Simulation summary

- ordered PuIn0.5Ga0.5 (No. 123): PET-OMat-S (machine-learned potential) atomic volume 23.5 Å^3/atom